{"formula": "Co3Zn", "sg": "P-6m2, No. 187", "case": "neutral Zn monovacancy, 36-site supercell", "xc": "DFT (r2SCAN)", "electronic DOS in a window of about ±0.4 eV centered on the Fermi energy [states/eV per atom]": 0.805, "electron spin polarization in an energy window around E_F [%]": -60.68, "largest local magnetic moment (spin contribution) [Bohr magnetons]": 1.939}
{"formula": "AgInPtO4", "sg": "Imma, No. 74", "case": "Pb on the In site, substituted fraction x = 1/4", "xc": "r²SCAN+rVV10", "remark": "doubtful: the moment doesn't fit the electron count, so bands are partly filled on this k-mesh", "total spin moment per cell [Bohr magnetons]": 0.614, "largest local magnetic moment (spin contribution) [Bohr magnetons]": 0.072}
{"formula": "AlPS4", "sg": "C2/m, No. 12", "case": "free-standing 2D crystal, thickness 1 layer", "xc": "PET-OMat-S+D3(BJ) (machine-learned potential)", "E_f [eV atom⁻¹]": -0.62}
{"formula": "PbCo2F6", "sg": "P-31m, No. 162", "case": "neutral O interstitial, 27-site supercell", "xc": "DFT (r2SCAN)", "largest displacement of a host atom [Å]": 3.365}